Calculated properties

Formula	Symmetry	System	Method	Remark	Result
β-Si₃N₄(0001) covered with NH₂ (6.0 nm⁻²) and NH (6.0 nm⁻²)	-	band of the antisymmetric C-H stretch of CH2 bonded to two C (mixed with the antisymmetric C-H stretch of CH2 bonded to C and Si; antisymmetric C-H stretch of CH3 bonded to C; one mode per cell) at the reacting site after the step N-H* + Si(nPr)Cl3 → N-Si(nPr)Cl2* + HCl, slab model with a cell area of 1.5 nm²	rev-vdW-DF2	not checked against measurements; the product may have lower forms	infrared intensity (per cell, field normal to the surface) 0.3 km/mol
rutile tin(IV) oxide	P4₂/mnm, #136	Ca substitutional on Sn (Ca(Sn)), in the q = -2 charge state	r2SCAN	-	Bader charge of O (mean over 6 atoms 2.2 Å from the defect's centre) -1.30 e; Bader charge of Sn (mean over 2 atoms 3.2 Å from the defect's centre) 2.58 e; Bader charge of O (mean over 4 atoms 3.6 Å from the defect's centre) -1.30 e; Bader charge of Sn (mean over 3 atoms 3.7 Å from the defect's centre) 2.57 e
amorphous Al₂O₃ with a surface OH density of 7.2 nm⁻²	-	C atom (bonded to 3 H and Al; one of 2 alike) of intact adsorbed AlMe2(OiPr), surface coverage 0.90 nm⁻²	r2SCAN+rVV10	one small patch, and a learned potential made the glass; the surface is metastable, as it has a lower form; a bond of the surface opens	shortest bond length C-H 1.09 Å; longest bond length C-H 1.10 Å; bond length C-Al 1.96 Å; height above the adsorbate-free surface's top heavy atom 0.9 Å
ZnInGaO4	R3m	P on Ga's site	r2SCAN with HSE06 band edges + a hydrogenic model with r2SCAN's band mass	the host's gap may be too narrow	transition level above valence band (+2/+1) 2.92 eV; transition level below conduction band (+2/+1) 0.11 eV; transition level above valence band (+1/0) 3.00 eV; transition level below conduction band (+1/0) 0.03 eV
Li–Pd pair (neutral atoms, isolated)	-	pair energy minus the sum of the isolated-atom energies, lowest state found	scalar-relativistic MP2	not checked against measurements	interaction energy (1.4 Å apart) 2.741 eV; interaction energy (1.5 Å apart) 1.329 eV; interaction energy (1.6 Å apart) 0.357 eV; interaction energy (1.8 Å apart) -0.774 eV
N₂O on the (0001) surface of ruthenium precovered with 7.9 CO species per nm²	-	periodic surface cell of 1.02 square nanometres	optB88-vdW//rev-vdW-DF2	the same calculation in rev-vdW-DF2 missed its lab check on clean surfaces; an adsorbed state may be short-lived	change in adsorption energy from the clean surface (positive if weaker) 0.43 eV
amorphous phase of In-Ga-Zn-O with 5:1:6 cation stoichiometry	-	O atom (bonded to 4 Zn at 1.93 to 2.10 Å), pristine, quenched model 1	r2SCAN with semicore states	such values missed their lab check; a learned potential made the glass	quadrupole coupling C_Q of ¹⁷O 1.24 MHz
gas-phase ion-pair formation e⁻ + TaCpCl4 → TaCpCl3⁺ + Cl⁻ + e⁻	-	-	ωB97M-V//ωB97X-D3(BJ)	not checked against measurements	thermochemical threshold energy at 0 K 6.11 eV
silicon (100) surface, 2×1 dimer reconstruction, with one chlorine atom on each dimer atom	-	reaction Si2H6 → SiH2(SiH3)* + H* (opening one of the surface's Si-Si bonds), 1.18 nm² periodic slab model	r2SCAN+rVV10	this method missed its lab check on barriers; a higher saddle may lie on the way; a lower, reacted state exists	activation barrier (from the adsorbed state) 2.15 eV
As in place of one Nb atom 0.7 Å below the Si-terminated NbSi2(10-12) surface	-	As relaxes off the site	RPBE on rescaled rev-vdW-DF2 geometries	the same calculation in rev-vdW-DF2 missed its lab check on pure metals	substitution energy (As taken from gaseous AsH3 minus 3/2 H2, Nb returned to solid Nb) 1.14 eV
gaseous Mo(NtBu)Cl2⁻	-	doublet, anion of: (tert-butylimido)dichloromolybdenum	ωB97X-D3(BJ)	a ground state's spin is unsure	Hirshfeld charge on the Mo atom 0.17 e; Hirshfeld charge on the tert-butylimido ligand -0.38 e; Hirshfeld charge on each Cl atom -0.40 e; Hirshfeld spin population on the Mo atom 0.93; Hirshfeld spin population on the tert-butylimido ligand -0.04; Hirshfeld spin population on each Cl atom 0.06
Gd,Si-codoped polar orthorhombic (Pca2_1) ZrO₂ with Gd on 6.25% and Si on 3.12% of the cation sites and compensating vacancies on 1.56% of the O sites	-	0 GPa, Zr₂₉Gd₂SiO₆₃ quasirandom supercell, single configuration, single domain, 1-axis on the long axis, 3-axis on the polarization vector as defined from cubic fluorite	r2SCAN	not checked against measurements	elastic constant C44 67 GPa; elastic constant C55 58 GPa; elastic constant C66 96 GPa
BCl₃ adsorbed on the clean m-HfO₂(001) surface	-	undissociated, 0.95 molecules/nm²	rev-vdW-DF2//r2SCAN+rVV10	not checked against measurements; the surface is metastable, as it has a lower form; at best metastable, as a reacted form is lower in r2SCAN+rVV10; a bond of the surface opens	adsorption energy (negative if bound) -2.56 eV
AbBcA BaCcB structure of bilayer α-In₂Se₃ with octahedral sides in and tetrahedral sides out	-	out-of-plane pressure of 0.5 GPa, stacking labeled bottom to top, anions in uppercase	r2SCAN+rVV10	not checked against measurements; a layer's own planes slip at some shifts, so it may keep its form only by symmetry	interlayer spacing between the facing atomic planes 2.976 Å; electrostatic potential step (vacuum above minus below) 22.4 mV; interlayer shear mode of rigid layers 13.8 cm-1; interlayer breathing mode of rigid layers 24.2 cm-1; mean electrostatic potential at the upper layer's atoms minus the lower's 21.9 mV; electron transfer from the lower layer to the upper -0.84 ×10¹² cm⁻²
Mn substituting for Ru at the metastable form of the coincidence interface of RuAl(110) with O-terminated α-quartz SiO2(0001)	-	one solute atom per 1.26 nm², matched at 10:6 surface cells, rotated by 0°, SiO2 strained by 1.1% and -1%	RPBE	the same calculation in r2SCAN missed its lab check; an idealized interface, with no sites tried inside the SiO2; the partner has distorted; the clean interface may be only metastable; the host has moments that may be an artifact; the interface was relaxed in a higher electronic state; the conductor would break within itself first; the fracture surfaces are metastable; the bare oxygen-rich face may have a lower form	Rice-Wang change in the work of separation per solute atom (negative if embrittling) (solute on the RuAl fracture surface) 0.25 eV
amorphous SiO2 with 4.1 OH per nm²	-	tetrakis(dimethylamido)zirconium adsorbed on a full inhibitor layer of bis(dimethylamino)dimethylsilane (bound by SiMe2(NMe2)2 + H* → SiC4H12N* + C2H7N; 2.1 per nm²), 1.45 nm² cell	transition-state theory on r2SCAN+rVV10	not checked against measurements; one patch of a glass that a learned potential made; the slab has a lower form; with estimated vibrations	log10 of the rate constant of molecular desorption in s⁻¹ (150 °C) 11.6
hexagonal Nb₃S₄	P6₃/m, #176	r2SCAN-relaxed structure	PBEsol + Boltzmann transport with a constant mean free path	the same calculation in r2SCAN missed its lab check; the mean Hall coefficient's sign depends on the scattering that is assumed; so anisotropic that a polycrystal's value can lie far from the mean	ordinary weak-field Hall coefficient at 295 K (negative if electron-like) (field along a) 2.68 ×10⁻¹⁰ m³/C; ordinary weak-field Hall coefficient at 295 K (negative if electron-like) (field along c) 4.02 ×10⁻¹⁰ m³/C; ordinary weak-field Hall coefficient at 295 K (negative if electron-like) (averaged over directions) 3.13 ×10⁻¹⁰ m³/C
gas-phase reaction Al(C2H5)2(CH3O) → AlH(C2H5)(CH3O) + C2H4	-	-	PBE0-D3(BJ)	the same calculation in ωB97M-V missed its lab check on main-group barriers	activation enthalpy at 298 K (one step) 142.7 kJ/mol; activation entropy at 298 K and 1 bar (one step) -16 J/(mol K)
wurtzite aluminium nitride	P6₃mc, #186	O–O complex (O(N)–O(N)), lowest-energy configuration for each charge state	HSE06	not checked against measurements	lowest principal value of the elastic dipole (positive if it expands the crystal) (charge -2, Fermi level at the valence band top) -1.3 eV; middle principal value of the elastic dipole (positive if it expands the crystal) (charge -2, Fermi level at the valence band top) 21.6 eV; highest principal value of the elastic dipole (positive if it expands the crystal) (charge -2, Fermi level at the valence band top) 22.9 eV
the reaction Ru(chd)(CO)3(g) + SiCl4(g) + H2(g) → RuSi(s) + C6H6(g) + 3 CO(g) + 4 HCl(g)	-	chd: 1,3-cyclohexadiene	RPBE//rev-vdW-DF2	this method missed its lab check, putting depositions too far uphill	electronic reaction energy 3.70 eV; reaction free energy with each gas at 1 bar (200 °C) -0.14 eV; reaction free energy with each gas at 1 bar (300 °C) -0.85 eV; reaction free energy with each gas at 1 bar (400 °C) -1.57 eV
interstitial In in Si-rich a-SiN:H (13 at.% H)	-	EF halfway between the valence and conduction band edges	DD-PBE0 on r2SCAN geometries	not checked against measurements; the glass is a bond-switching model	most stable charge state 1 e
clean TiN(100)	-	reaction Ru(C6H6)(chd) → Ru(chd)* + C6H6* (Ru(C6H6)(chd) = (benzene)(1,3-cyclohexadiene)ruthenium) at a full inhibitor layer of aniline (bound by aniline → C6H6N* + ½ H2; 4.5 per nm²), A = 1.78 nm², P = 10 Pa	transition-state theory on rev-vdW-DF2//r2SCAN+rVV10	not checked against measurements; a structure isn't fully relaxed; from a constrained structure, not a true saddle; the final products' energy is unknown; with estimated vibrations	log10 of the net rate per site in s⁻¹, ignoring competing reactions (150 °C) -75.5; log10 of the net rate per site in s⁻¹, ignoring competing reactions (250 °C) -61.3; log10 of the net rate per site in s⁻¹, ignoring competing reactions (350 °C) -51.6
Ge-H bond breaking on germanium with H2O as the attacking species (GeH(GeH₃)₂-H cluster, aq.)	-	2 additional explicit water molecules, pure water, direct pathway without an adduct	r2SCAN-D4/SMD//B3LYP-D4	this method missed its lab check; the change with temperature is unreliable; ωB97M-V's barriers for Ge and SiGe are far above those from measured etch rates	log10 of the Eyring rate per bond in s⁻¹ (80 °C, in pure water) -18.6; log10 of the Eyring rate per bond in s⁻¹ (160 °C, in pure water) -14.3
gaseous Nb(iPr)F4	-	-	PBE0-D3(BJ)	-	Nb-C distance (centre to ligand) 2.139 Å; shortest Nb-F distance (centre to ligand) 1.844 Å; longest Nb-F distance (centre to ligand) 1.872 Å; intrinsic atomic orbital charge on the central Nb 2.00 e; Bader charge on the central Nb 2.83 e
a-Si₂N₂O with mixed termination (1.7 NH₂ + 3.4 OH + 3.4 NH per nm²)	-	reaction N-H* + AsH3 → N-AsH2* + H2, 1.18 nm² periodic slab model	ωB97M-V//r2SCAN+rVV10	not checked against measurements; its edge-sharing tetrahedra may be unusually reactive; one patch of a glass that a learned potential made; the slab has a lower form	reaction energy (from the separated reactants to the adsorbed products) 0.39 eV; reaction energy (from the separated reactants to the separated products) 0.43 eV; desorption energy of the gaseous product 0.04 eV
gas-phase reaction ZrI(NMe2)3 → ZrI(NMe2)2 + NMe2	-	-	a collision-limit estimate on ωB97M-V//PBE0-D3(BJ)	not checked against measurements	log10 of an upper bound on the high-pressure rate constant in s⁻¹ (200 °C) -21.7; log10 of an upper bound on the high-pressure rate constant in s⁻¹ (300 °C) -14.4; log10 of an upper bound on the high-pressure rate constant in s⁻¹ (400 °C) -9.3
cubic copper	Fm3̄m, #225	complex formed by two interstitial nitrogen atoms, 108-site cell, d(N–N) = 3.71 Å, 1 host neighbor in common, CN(N–Cu) = 6 for each	RPBE on rescaled r2SCAN geometries	not checked against measurements	binding energy (positive if they attract) 0.139 eV
H-covered Si(001)-2×1	-	reaction Si2H6(g) + H* → SiH3* + SiH4(g) (exchange with a surface group; the two bonds swap partners) at a surface Ge atom next to Ge, 2.36 nm² cell	r2SCAN+rVV10	-	Si-Ge distance at the transition state (a bond that the reaction forms) 2.98 Å; Si-H distance at the transition state (a bond that the reaction forms) 1.75 Å; Si-Si distance at the transition state (a bond that the reaction breaks) 2.72 Å; Ge-H distance at the transition state (a bond that the reaction breaks) 2.27 Å; lower bound on the transition state's imaginary frequency 788 cm-1
gas-phase dissociative electron attachment e⁻ + AuMe(N2) → Au(N2) + CH3⁻	-	-	PBE0-D3(BJ)//ωB97X-D3(BJ)	not checked against measurements; a ligand is only loosely held, with no true bond	thermochemical threshold energy at 0 K 3.27 eV
the gas-phase dissociation dmp → CH2NMe2 + C2H4	-	parent molecule: 3-dimethylaminopropyl radical	B2GP-PLYP-D3(BJ)//ωB97X-D3(BJ)	not checked against measurements	bond dissociation energy at 0 K 0.57 eV
polar orthorhombic zirconium(IV) oxide	-	Ba substitutional on Zr (Ba(Zr))	r2SCAN with HSE06 band edges + a polaron self-interaction correction	the host's gap may be too narrow; the carriers probably lie mostly on the host's atoms	transition level above valence band (-1/-2) 1.49 eV; transition level below conduction band (-1/-2) 4.01 eV
reaction RhCp(CO)2* → Rh(CO)2* + (Cp)* on Rh(111) precovered with 3.8 NH per nm²	-	periodic surface cell of 1.57 square nanometres	r2SCAN+rVV10//rev-vdW-DF2	the same calculation in rev-vdW-DF2 missed its lab check on clean surfaces' barriers; DFT didn't follow the whole path; the slab's lower magnetic state isn't used; the clean surface's value is doubtful; it binds differently on the clean surface	energy of the transition state less that on the clean surface, both relative to the gas 0.28 eV